Calculated properties

When the band of the Si-O stretch of O bonded to Si and Zr (one mode per cell) at the reacting site after the step Zr-O-H* + Hf(NMe2)4 → Zr-O-Hf(NMe2)3* + HNMe2 (earlier: ZrCl4 binds at O-H and loses Cl as HCl, then H2O replaces the grafted group's Cl with OH, releasing HCl (three times)) on low-cristobalite SiO2(101) (single-silanol coverage: 4.9 nm⁻²) (1.6 nm² supercell) is calculated with r2SCAN+rVV10 (remark: not checked against measurements; the product may have lower forms), the infrared intensity (per cell, field normal to the surface) is 320 km/mol.